DFT results

formula & system & functional & remark & result \\
\hline
In-Ga-Zn oxide (amorphous, 1:2:1 metal atomic ratio) & Ga atom (neighbours O at 1.80, 1.88, 1.89 and 1.92 Å; nearest metal Ga at 3.04 Å), defect-free, melt-quenched sample 5 & r²SCAN & not checked against measurements; a learned potential made the glass & Ga 1s XPS binding energy shift (initial-state approximation) referenced to the mean of all Ga sites in the defect-free film 0.54 eV \\
hexagonal La2O3 & substitutional Ge impurity at the La site, charge 0, spin 1/2, about C3v symmetry, nucleus: La with 7 O at 2.35 to 2.67 Å, 3.48 Å from the atom with the most spin, mean of 3 alike & DD-PBE0 on HSE06 geometries & this charge is never the stable one & atomic spin population (Voronoi partitioning) 0.005 electrons \\
NbF5 + PH3 → Nb(PH2)F4 + HF (gas-phase protonolysis) & - & PW6B95-D3(BJ)//ωB97X-D3(BJ) & the same calculation in ωB97M-V missed its lab check on activation energies & ΔH‡ (298 K, singlet path, vs. separated reactants) 115.9 kJ mol⁻¹ \\
clean AlSb(110) surface & reaction CCl4(g) → CCl3* + Cl* (dissociative adsorption; CCl3 goes to the Sb atom and Cl to the Al atom) at two bonded surface atoms (bare Al and bare Sb), 1.61 nm² simulation cell & r²SCAN+rVV10 & not checked against measurements & ΔE_ads before reaction (negative if bound) -0.49 eV; reaction energy with the separated reactants as the zero of energy, to the product -2.57 eV \\
surface reaction MoCl5_ad → MoCl4_ad + Cl_ad on Si-terminated Mo3Si(110) in the presence of 14.8 coadsorbed H per nm² & periodic surface cell of 1.35 square nanometres & RPBE//rev-vdW-DF2 & the layer rearranges into a higher form than its reference, and a lower one may exist; a lower path, on which other bonds change too, may exist; any barrier to entering the layer is left out & transition-state energy referenced to the vapor-phase reactant -1.05 eV \\
an O vacancy near the interface of HfO2/SiO2 on Si(110) & 0.5 Å into the amorphous SiO2 from interface 1, the upper (110) face of Si against SiO2, total charge 0, reaction: Si-Si + H2O → Si-OH + H-Si & HISS & one path at one site in one model; more than one step, with one saddle converged; not checked against measurements & activation barrier in the forward direction 3.40 eV; reverse reaction barrier 4.13 eV \\
In-Ga-Zn oxide (amorphous, 10:1:1 metal atomic ratio) & O atom (bonded to 3 In; 1.51 Å from the defect) at interstitial H (charge +1; as a hydroxyl; nearest metals In at 2.6 Å, In at 2.6 Å, Zn at 2.7 Å, In at 2.8 Å and In at 3.3 Å) & r²SCAN & not checked against measurements; a learned potential made the glass; without the cell's charged background, about 0.2 eV higher per unit of positive charge; with the core hole its sign may differ & O 1s XPS binding energy shift (initial-state approximation) referenced to the mean of all O sites in the defect-free film 0.14 eV; initial-state O 1s core-level binding energy shift relative to the same atom in the defect-free structure 0.60 eV \\
SiO2(101) (α-cristobalite, 4.9 single silanols/nm²) & reaction O-Al(OH)(OiPr)* + H2O → O-Al(OH)2* + iPrOH (co-reactant's ligand exchange; following O-H* + AlMe2(OiPr) → O-AlMe(OiPr)* + CH4 and then O-AlMe(OiPr)* + H2O → O-Al(OH)(OiPr)* + CH4; the grafted Al is bonded to one O and one OH of the surface), computational cell spanning 1.63 nm^2 & HSE06-D3(BJ)//r²SCAN+rVV10 with a ωB97M-V cluster correction & r2SCAN+rVV10 missed its lab check on barriers & activation energy Ea measured from the adsorbed state 0.42 eV; ΔE‡ relative to separated reactants -0.49 eV; activation barrier for the reverse reaction, starting from the adsorbed products 0.23 eV; overall barrier Eb (biggest climb from any state to a downstream state, up to and including desorption) 1.09 eV \\
amorphous-phase Ga2O3 & O atom (bonded to 3 Ga; 2.85 Å from the defect) at an O vacancy (charge 0; the missing O was bonded to 3 Ga; nearest metals Ga at 1.6 Å, Ga at 1.8 Å, Ga at 2.1 Å, Ga at 3.1 Å and Ga at 3.3 Å) & HSE06 on r²SCAN geometries & such values missed their lab check; a learned potential made the glass & ¹⁷O NMR quadrupolar coupling parameter C_Q 4.56 MHz \\
amorphous Ga-Zn oxide (Ga:Zn = 1:5) & Zn atom (neighbours O at 1.90, 1.97 and 2.06 Å; H at 1.63 Å; nearest metal Zn at 2.83 Å; 1.63 Å from the defect) at an O vacancy holding one H (charge +1; as H on metal; the missing O was bonded to 1 Ga and 2 Zn; nearest metals Zn at 1.7 Å, Zn at 1.9 Å, Ga at 2.4 Å, Zn at 2.8 Å and Zn at 2.8 Å) & r²SCAN & not checked against measurements; a learned potential made the glass; without the cell's charged background, about 0.2 eV higher per unit of positive charge; with the core hole its sign may differ & Zn 1s XPS binding energy shift (initial-state approximation) referenced to the mean of all Zn sites in the defect-free film 0.89 eV; initial-state Zn 1s core-level binding energy shift relative to the same atom in the defect-free structure 0.85 eV \\
bare NiAl (110) substrate & surface Al atom (bonded to 6 Ni and 2 Al, and to O of the adsorbate; 0.2 Å above the adsorbate-free surface's top heavy atom) beside intact adsorbed WOCl4, surface coverage 1.08 nm⁻² & RPBE ΔSCF on r²SCAN+rVV10 geometries & its lab check passed, but had no case like this; partly dissociated, with a bond stretched by over 18% & Al 2p3/2 CLS relative to the substrate component 0.43 eV \\
In-Ga-Zn oxide (amorphous, 2:1:1 metal atomic ratio) & O atom (neighbours In at 2.04 Å (which has 6 O), Zn at 2.09 Å (5 O), In at 2.23 Å (6 O), In at 2.26 Å (7 O)), pristine, quenched model 8, 1 eV broadening, energies calibrated against the measured ZnO peak & LAK with a full core hole on r²SCAN geometries & not checked against measurements; a learned potential made the glass & absolute height of the 1st of 5 peaks in the oxygen K-edge absorption spectrum 0.85 Mb; O K-edge absorption cross section at the 2nd of 5 peaks 0.59 Mb; O K-edge XAS peak height (absolute cross section, 3rd of 5 peaks) 0.69 Mb; σ_peak (O K-edge, peak 4 of 5) 0.68 Mb; σ_peak (O K-edge, peak 5 of 5) 0.38 Mb \\